First-principles data

| Crystal | Symmetry | Case | Functional | Remark | Result |
|---|---|---|---|---|---|
| wurtzite GaN with Be on 8.33% of the cation sites and Sn on 8.33% of the cation sites | - | stress-free, one quasi-random Ga40Be4Sn4N48 cell | HSE06 | the same calculation in r2SCAN+rVV10 missed its lab check | optical dielectric constant normal to the c-axis 5.21; ion-clamped dielectric constant parallel to c 5.40 |
| amorphous In-Ga-Zn oxide (In:Ga:Zn = 4:2:3) | - | O atom (neighbours Ga at 1.81 Å (which has 4 O), Zn at 2.05 Å (4 O), In at 2.14 Å (6 O)), defect-free, quenched sample 4, 1 eV broadening, energy scale calibrated to ZnO's measured peak | r²SCAN with a full core hole | not checked against measurements; a learned potential made the glass | O K-edge absorption cross section at the 1st of 4 peaks 1.07 Mb; absolute height of the 2nd of 4 peaks in the oxygen K-edge absorption spectrum 0.80 Mb; σ_peak (O K-edge XAS, peak 3 of 4) 0.53 Mb; σ_peak (O K-edge, peak 4 of 4) 0.46 Mb |
| gas-phase reaction Ge(NMe2)(OiPr)3 → Ge(NMe2)(OiPr)2 + OiPr | - | - | ωB97M(2)//PBE0-D3(BJ) | not checked against measurements | bond-breaking enthalpy at 298 K 393.2 kJ/mol |
| 4H-carborundum | #186 | substitutional Ti impurity at the C site, 4H crystal, +2 charged defects at 1E20 cm^-3, Ti relaxes away from the C h-site, interstitial-like with an adjacent vacancy, no scattering by free electrons or holes, direction-averaged | HSE06 (partly with r²SCAN force constants) + T-matrix and Boltzmann transport | the same calculation in r2SCAN missed its lab check on dopants that give free carriers; from a small supercell, whose images affect the defect strongly | κL (300 K, defect mass perturbation only) 284 W/(m·K) |
| the reaction Al(C2H5)F2* → Al(C2H5)F* + F* on Al-terminated Al3Ti(110) | - | - | rev-vdW-DF2 | this method missed its lab check | activation energy from the adsorbed reactant 0.58 eV; ETS − E(gas-phase reactant) -1.34 eV |
| amorphous SiO2 with a surface OH concentration of 4.1 × 10¹⁴ cm⁻² | - | etch step (*O)SiF3 + PF5(g) → *OPF4 + SiF4(g) (PF5 breaking the last Si-O back bond; once the site has reacted with 2 HF), scission of the 1.60 Å bond at the Si with starting bonds Si-F 1.56, 1.57, 1.57 Å and Si-O 1.60 Å, in-plane cell area 1.45 nm² | transition-state theory on HSE06-D3(BJ)//r²SCAN+rVV10 with a ωB97M-V cluster correction | r2SCAN+rVV10 missed its lab check on barriers; one patch of a glass that a learned potential made; one site of one small amorphous model; the surface is metastable, as it has a lower form | log base 10 of the number of barrier crossings per second per open site from the gas at 25 °C and 1 Torr -16.8; log base 10 of the number of barrier crossings per second per open site from the gas at 250 °C and 1 Torr -9.8; log base 10 of the number of barrier crossings per second per open site from the gas at 600 °C and 1 Torr -6.0; log10 of the rate constant in s⁻¹ for passage from the adsorbed state through the TS at 25 °C -10.4; log10 of the rate constant in s⁻¹ for passage from the adsorbed state through the TS at 250 °C -1.3; log10 of the rate constant in s⁻¹ for passage from the adsorbed state through the TS at 600 °C 3.5 |
| bare TiN(100) slab | - | isopropanol adsorbed, lateral cell area: 1.16 nm² | r²SCAN+rVV10 | not checked against measurements; its electronic state is in doubt | energy of molecular adsorption, with negative values meaning bound -0.95 eV |
| hydroxylated (-111) surface of monoclinic HfO2 with 2.3 terminal OH/nm² and 2.3 bridging OH/nm² | - | band of the rock of CH3 bonded to C (mixed with the twist of CH2 bonded to C and S; C-C stretch of CH3 bonded to C; the higher in wavenumber of 2 such; 2 modes per cell) at the reacting site after the step OH* + EtSH → SEt* + H2O, lateral cell size 1.3 nm² | r²SCAN+rVV10 | not checked against measurements; the product may have lower forms | integrated IR absorption intensity per cell, polarised along the surface normal 1.0 km/mol |
| CH2CHC adsorbed on the Ru (10-15) facet | - | - | optB88-vdW//rev-vdW-DF2 | the same calculation in rev-vdW-DF2 missed its lab check | formation energy relative to CH4(g) and H2(g) 1.85 eV |
| beta-gallia | - | substitutional B impurity at the Ga site, 1 × 10²⁰ neutral defects per cm³, boron relaxed away from the tetrahedral gallium site, mean over crystal directions | r²SCAN + T-matrix and Boltzmann transport | this method missed its lab check | phonon thermal conductivity at 300 K with mean free paths limited to 20 nm by boundary scattering 5.44 W/(m·K); phonon thermal conductivity at 300 K with mean free paths limited to 100 nm by boundary scattering 8.72 W/(m·K); phonon thermal conductivity at 300 K with mean free paths limited to 1000 nm by boundary scattering 13.2 W/(m·K) |
| orthorhombic Hf0.5Zr0.5O2(100)/amorphous SiO2 stack | - | Zr atom (bonded to 7 O at 2.03 to 2.50 Å; 3.0 Å from the defect's centre; 3.6 Å into the orthorhombic Hf0.5Zr0.5O2 from the interface) at interstitial H (charge +1; 4.0 Å into the orthorhombic Hf0.5Zr0.5O2 from the interface) in a stack | r²SCAN ΔSCF on HSE06 geometries | atoms' shifts narrowly missed their lab check; one small model of the interface; the alloy is an ordered stand-in | Zr 3d core-level shift relative to the same atom in the defect-free structure 0.18 eV |
| non-crystalline In-Ga oxide of metal composition In:Ga = 1:1 | - | In atom (bonded to 5 O; to 6 O without the defect; 2.58 Å from the defect) at an O vacancy (charge +2; the missing O was bonded to 3 In and 1 Ga; nearest metals In at 2.2 Å, Ga at 2.3 Å, In at 2.5 Å, In at 2.6 Å and Ga at 3.8 Å) | r2SCAN | not checked against measurements; a learned potential made the glass; without the cell's charged background, about 0.2 eV higher per unit of positive charge; with the core hole its sign may differ | In 1s binding energy shift without final-state effects, relative to the In average in the defect-free film 0.61 eV; In 1s BE shift (initial state only, same atom, defective minus pristine) 0.45 eV |
| reaction Ru(CH3C(O)CC(CH3)O)(acac)(CO)2* → Ru(acac)(CO)2* + CH3C(O)CC(CH3)O* on Ru/Si-terminated CsCl-type RuSi(110) | - | acac: acetylacetonate | harmonic transition-state theory on rev-vdW-DF2 | this method missed its lab check on barriers | log₁₀ of the forward rate constant kf (s⁻¹) at 200 °C 11.6; log₁₀ of the forward rate constant kf (s⁻¹) at 300 °C 11.7; log₁₀ of the forward rate constant kf (s⁻¹) at 400 °C 11.9; log10(k_rev/s⁻¹) at 300 °C, per site at unit coverages 3.7 |
| dissociation of gas-phase Ga(SH)⁻ into Ga and SH⁻ | - | - | ωB97M-V//ωB97X-D3(BJ) | not checked against measurements | ΔE of dissociation at 0 K 1.50 eV |
| tetragonal (P42/nmc) HfO2 with Sc on 12.5% of the cation sites and Ta on 12.5% of the cation sites | - | stress-free, one quasi-random Hf24Sc4Ta4O64 cell | HSE06 on r²SCAN+rVV10 geometries | not checked against measurements; the tetragonal cell is distorted, and is tetragonal only on average | theoretical energy band gap (counting any defect levels) 5.44 eV |
| diamond cubic Si | Fd-3m | interstitial C, charge +1, spin 1/2, about C2v symmetry, nucleus: Si with 4 Si at 2.34 to 2.36 Å, 5.32 Å from the atom with the most spin, mean of 4 alike | PBEsol on HSE06 geometries | another electronic state than HSE06's; the isotropic part lacks core polarization | isotropic HFCC of ²⁹Si -4.00 MHz; axial spin-dipolar term b of the ²⁹Si A-tensor (A∥ = a_iso + 2b) -1.11 MHz |
| Mo(110), with half a layer of O in threefold hollows (2×1) | - | C atom (in C5HF6O2; bonded to H and 2 C) of reacted hexafluoroacetylacetone (enol) (split into C5HF6O2 (on Mo) and H (on O)), coverage 0.89 per nm² | RPBE ΔSCF on r²SCAN+rVV10 geometries | not checked against measurements; other products may be lower | core-level C 1s binding-energy shift (relative to C bonded to H and 2 C in gaseous Hhfac, after adding the adsorbate-free surface's work function) -2.54 eV |
| Ni2Al3 | #164 | N interstitial | RPBE + defect scattering theory | not checked against measurements | Tr(Δρ0)/(3c) (c → 0) 27.0 μΩ cm per at.% |
| the aqueous equilibrium [VO2(H2O)4]⁺ + C2H5NO2 ⇌ [VO(C2H5NO2)(OH)2(H2O)2]⁺ + H2O | - | ligand, in any protonation state: glycinate | r²SCAN-D4/SMD//B3LYP-D4 with no outer waters | not checked against measurements, and ωB97M-V/SMD's mean absolute error on binding constants is 8.1 log units | logarithmic equilibrium constant log K at 25 °C 7.1 |
| amorphous Al2O3 with 7.2×10¹⁴ OH/cm² | - | reaction O-[C4H12NSi]* + MoCp2H2 → O-MoH(C5H5)2* + [C4H12NSi]H (MoCp2H2 = bis(cyclopentadienyl)dihydridomolybdenum) at a full inhibitor layer of bis(dimethylamino)dimethylsilane (bound by SiMe2(NMe2)2 + H* → SiC4H12N* + C2H7N; 1.8 per nm²), lateral cell area: 1.11 nm² | optB88-vdW//r²SCAN+rVV10 | not checked against measurements; from a constrained structure, not a true saddle; one patch of a glass that a learned potential made; the slab has a lower form; the true top may be higher | ETS − E(separated reactants) 2.21 eV; ΔE‡ (from the adsorbed state) 2.99 eV |
| β-Si3N4 | P63/m | interstitial N, charge 0, C1 but nearly Cs symmetry, local vibrational mode: the 2nd highest of 2, an asymmetric Si-N-Si stretch, in a phonon gap | r2SCAN | - | mode kinetic energy fraction on N at 1.32 Å from the defect's N 0.34; proportion of the vibrational mode's kinetic energy localised on the nitrogen of the defect 0.25; fractional contribution to the mode kinetic energy from a Si neighbour 1.82 Å away from the N of the defect 0.14; fractional contribution to the mode kinetic energy from a Si neighbour 1.68 Å away from the N of the defect 0.07; tilt of the defect N atom's oscillation direction away from the c-axis 89 degrees |
| gaseous AlHI2 | - | name: hydridodiiodoaluminium | ωB97M-V//ωB97X-D3(BJ) | - | first vertical ionization energy 9.71 eV; adiabatic IE 9.37 eV |
| amorphous InGaZnO4 (cooled at 270 K/ps) | - | Ga atom (bonded to 4 O; 2.56 Å from the defect) at an O vacancy holding one H (charge +1; as H on metal; the missing O was bonded to 2 In and 2 Ga; nearest metals Ga at 1.9 Å, In at 2.2 Å, Ga at 2.6 Å, In at 2.8 Å and In at 3.5 Å) | LAK on r²SCAN geometries | such values missed their lab check; a learned potential made the glass | ⁷¹Ga QCC (C_Q) 31.6 MHz |
| gaseous MoBr2(CO)2 | - | name: dibromodicarbonylmolybdenum | ωB97X-D3(BJ) | - | Mo(center)–Br(ligand) distance 2.416 Å; Mo(center)–C(ligand) distance 1.958 Å; angle subtended at Mo by two Br atoms 141 degrees; ∠Br–Mo–C 104 degrees; angle subtended at Mo by two C atoms 87 degrees |